First-principles data

At the DFT-r2SCAN level, Ho3Tl5 in Cmcm, orthorhombic shows a Drude plasma energy ħΩ_p of 3.33 eV, an RMS Fermi velocity of 4.93 ×10⁵ m/s, a ρ0λ product of 23.3 ×10⁻¹⁶ Ω m², a plasma frequency along the direction where it is lowest of 3.15 eV, a maximum plasma energy ħω_p of 3.50 eV and a ρλ product along the best axis of 21.7 ×10⁻¹⁶ Ω m².
According to DFT-r2SCAN, AuPd9Sn2 in P4/mmm, tetragonal has a Drude plasma energy ħΩ_p of 3.77 eV, an RMS Fermi velocity of 3.38 ×10⁵ m/s, a ρ0λ product of 13.3 ×10⁻¹⁶ Ω m², a plasma frequency along the direction where it is lowest of 3.76 eV, a maximum plasma energy ħω_p of 3.78 eV and a ρλ product along the best axis of 12.3 ×10⁻¹⁶ Ω m².
According to DFT-r2SCAN, Rh2ZnAl in Pmma has a Drude plasma energy ħΩ_p of 5.58 eV, an RMS Fermi velocity of 7.63 ×10⁵ m/s, a ρ0λ product of 12.4 ×10⁻¹⁶ Ω m², a plasma frequency along the direction where it is lowest of 5.24 eV, a maximum plasma energy ħω_p of 5.85 eV and a ρλ product along the best axis of 11.0 ×10⁻¹⁶ Ω m².
At the DFT-r2SCAN level, EuReO4 in Cmcm shows a Drude plasma energy ħΩ_p of 2.58 eV, an RMS Fermi velocity of 1.85 ×10⁵ m/s, a ρ0λ product of 25.3 ×10⁻¹⁶ Ω m², a plasma frequency along the direction where it is lowest of 0.18 eV, a maximum plasma energy ħω_p of 3.82 eV and a ρλ product along the best axis of 14.3 ×10⁻¹⁶ Ω m².
At the DFT-r2SCAN level, C3NO2Zr6 in C2/m, monoclinic shows a Drude plasma energy ħΩ_p of 4.80 eV, an RMS Fermi velocity of 6.45 ×10⁵ m/s, a ρ0λ product of 14.8 ×10⁻¹⁶ Ω m², a plasma frequency along the direction where it is lowest of 3.65 eV, a maximum plasma energy ħω_p of 5.39 eV and a ρλ product along the best axis of 12.3 ×10⁻¹⁶ Ω m².
According to DFT-r2SCAN, Cu4MgSc3 in R-3m, rhombohedral has a Drude plasma energy ħΩ_p of 4.36 eV, an RMS Fermi velocity of 4.85 ×10⁵ m/s, a ρ0λ product of 13.5 ×10⁻¹⁶ Ω m², a plasma frequency along the direction where it is lowest of 4.17 eV, a maximum plasma energy ħω_p of 4.46 eV and a ρλ product along the best axis of 12.6 ×10⁻¹⁶ Ω m².
According to DFT-r2SCAN, Fe2PdZr3 in P4/mmm, tetragonal has a Drude plasma energy ħΩ_p of 3.61 eV, an RMS Fermi velocity of 3.84 ×10⁵ m/s, a ρ0λ product of 16.4 ×10⁻¹⁶ Ω m², a plasma frequency along the direction where it is lowest of 1.80 eV, a maximum plasma energy ħω_p of 4.24 eV and a ρλ product along the best axis of 12.0 ×10⁻¹⁶ Ω m².
According to DFT-r2SCAN, B2VZr in Amm2, orthorhombic has a Drude plasma energy ħΩ_p of 2.73 eV, an RMS Fermi velocity of 3.06 ×10⁵ m/s, a ρ0λ product of 21.6 ×10⁻¹⁶ Ω m², a plasma frequency along the direction where it is lowest of 2.12 eV, a maximum plasma energy ħω_p of 3.53 eV and a ρλ product along the best axis of 14.0 ×10⁻¹⁶ Ω m².
According to DFT-r2SCAN, Na2Au3TlAs2 in R-3m has a Drude plasma energy ħΩ_p of 0.68 eV, an RMS Fermi velocity of 3.87 ×10⁵ m/s, a ρ0λ product of 480 ×10⁻¹⁶ Ω m², a plasma frequency along the direction where it is lowest of 0.35 eV, a maximum plasma energy ħω_p of 0.80 eV and a ρλ product along the best axis of 356 ×10⁻¹⁶ Ω m².
According to DFT-r2SCAN, Co2Fe8Rh in C2/m, monoclinic has a Drude plasma energy ħΩ_p of 5.32 eV, an RMS Fermi velocity of 6.17 ×10⁵ m/s, a ρ0λ product of 13.3 ×10⁻¹⁶ Ω m², a plasma frequency along the direction where it is lowest of 5.01 eV, a maximum plasma energy ħω_p of 5.57 eV and a ρλ product along the best axis of 13.0 ×10⁻¹⁶ Ω m².
At the DFT-r2SCAN level, Ti2GeN in R-3m shows a Drude plasma energy ħΩ_p of 5.31 eV, an RMS Fermi velocity of 5.21 ×10⁵ m/s, a ρ0λ product of 10.1 ×10⁻¹⁶ Ω m², a plasma frequency along the direction where it is lowest of 4.08 eV, a maximum plasma energy ħω_p of 5.83 eV and a ρλ product along the best axis of 8.52 ×10⁻¹⁶ Ω m².
At the DFT-r2SCAN level, Al2LiPd in Fm-3m, cubic shows a Drude plasma energy ħΩ_p of 7.30 eV, an RMS Fermi velocity of 11.5 ×10⁵ m/s and a ρ0λ product of 10.8 ×10⁻¹⁶ Ω m².
At the DFT-r2SCAN level, Au3Ti4W in P4/mmm, tetragonal shows a Drude plasma energy ħΩ_p of 4.01 eV, an RMS Fermi velocity of 3.49 ×10⁵ m/s, a ρ0λ product of 12.1 ×10⁻¹⁶ Ω m², a plasma frequency along the direction where it is lowest of 2.82 eV, a maximum plasma energy ħω_p of 4.49 eV and a ρλ product along the best axis of 10.2 ×10⁻¹⁶ Ω m².
At the DFT-r2SCAN level, Au2Ge2LaY in P3m1, trigonal shows a Drude plasma energy ħΩ_p of 1.34 eV, an RMS Fermi velocity of 2.94 ×10⁵ m/s, a ρ0λ product of 97.5 ×10⁻¹⁶ Ω m², a plasma frequency along the direction where it is lowest of 1.08 eV, a maximum plasma energy ħω_p of 1.46 eV and a ρλ product along the best axis of 88.2 ×10⁻¹⁶ Ω m².
According to DFT-r2SCAN, CSc6Se5 in C2/m, monoclinic has a Drude plasma energy ħΩ_p of 3.01 eV, an RMS Fermi velocity of 3.45 ×10⁵ m/s, a ρ0λ product of 19.5 ×10⁻¹⁶ Ω m², a plasma frequency along the direction where it is lowest of 2.96 eV, a maximum plasma energy ħω_p of 3.10 eV and a ρλ product along the best axis of 18.5 ×10⁻¹⁶ Ω m².
According to DFT-r2SCAN, Al2Ba3Ni7 in R-3m, rhombohedral has a Drude plasma energy ħΩ_p of 2.78 eV, an RMS Fermi velocity of 3.10 ×10⁵ m/s, a ρ0λ product of 21.8 ×10⁻¹⁶ Ω m², a plasma frequency along the direction where it is lowest of 2.66 eV, a maximum plasma energy ħω_p of 2.85 eV and a ρλ product along the best axis of 21.0 ×10⁻¹⁶ Ω m².
At the DFT-r2SCAN level, Sc4PTeSe2 in P2/m shows a Drude plasma energy ħΩ_p of 3.41 eV, an RMS Fermi velocity of 4.49 ×10⁵ m/s, a ρ0λ product of 20.2 ×10⁻¹⁶ Ω m², a plasma frequency along the direction where it is lowest of 2.54 eV, a maximum plasma energy ħω_p of 3.81 eV and a ρλ product along the best axis of 16.4 ×10⁻¹⁶ Ω m².
According to r2SCAN+rVV10, Ca2Cu2Ge2La in R-3m, rhombohedral has a Drude plasma energy ħΩ_p of 2.77 eV, an RMS Fermi velocity of 3.52 ×10⁵ m/s, a ρ0λ product of 24.1 ×10⁻¹⁶ Ω m², a plasma frequency along the direction where it is lowest of 2.49 eV, a maximum plasma energy ħω_p of 2.89 eV and a ρλ product along the best axis of 22.3 ×10⁻¹⁶ Ω m².
At the DFT-r2SCAN level, AgLa6Pt in I4/mmm, tetragonal shows a Drude plasma energy ħΩ_p of 2.55 eV, an RMS Fermi velocity of 2.68 ×10⁵ m/s, a ρ0λ product of 22.4 ×10⁻¹⁶ Ω m², a plasma frequency along the direction where it is lowest of 1.24 eV, a maximum plasma energy ħω_p of 2.99 eV and a ρλ product along the best axis of 16.8 ×10⁻¹⁶ Ω m².
At the DFT-r2SCAN level, Ge2NiSc2 in P4/mbm, tetragonal shows a Drude plasma energy ħΩ_p of 2.24 eV, an RMS Fermi velocity of 2.62 ×10⁵ m/s, a ρ0λ product of 27.5 ×10⁻¹⁶ Ω m², a plasma frequency along the direction where it is lowest of 2.09 eV, a maximum plasma energy ħω_p of 2.50 eV and a ρλ product along the best axis of 22.1 ×10⁻¹⁶ Ω m².
At the DFT-r2SCAN level, LaMg4Sr3 in P4/mmm, tetragonal shows a Drude plasma energy ħΩ_p of 3.01 eV, an RMS Fermi velocity of 3.77 ×10⁵ m/s, a ρ0λ product of 22.6 ×10⁻¹⁶ Ω m², a plasma frequency along the direction where it is lowest of 2.19 eV, a maximum plasma energy ħω_p of 3.35 eV and a ρλ product along the best axis of 19.0 ×10⁻¹⁶ Ω m².
According to DFT-r2SCAN, In15Bi in P-6m2 has a Drude plasma energy ħΩ_p of 6.96 eV, an RMS Fermi velocity of 10.3 ×10⁵ m/s, a ρ0λ product of 11.3 ×10⁻¹⁶ Ω m², a plasma frequency along the direction where it is lowest of 6.80 eV, a maximum plasma energy ħω_p of 7.29 eV and a ρλ product along the best axis of 10.5 ×10⁻¹⁶ Ω m².
According to r2SCAN+rVV10, Ba4Bi8Pd in Pmm2, orthorhombic has a Drude plasma energy ħΩ_p of 3.19 eV, an RMS Fermi velocity of 6.37 ×10⁵ m/s, a ρ0λ product of 36.1 ×10⁻¹⁶ Ω m², a plasma frequency along the direction where it is lowest of 1.22 eV, a maximum plasma energy ħω_p of 4.01 eV and a ρλ product along the best axis of 25.5 ×10⁻¹⁶ Ω m².
At the DFT-r2SCAN level, BaSr4Nb5O15 in P4/mmm shows a Drude plasma energy ħΩ_p of 4.67 eV, an RMS Fermi velocity of 6.78 ×10⁵ m/s, a ρ0λ product of 15.5 ×10⁻¹⁶ Ω m², a plasma frequency along the direction where it is lowest of 4.49 eV, a maximum plasma energy ħω_p of 4.75 eV and a ρλ product along the best axis of 14.6 ×10⁻¹⁶ Ω m².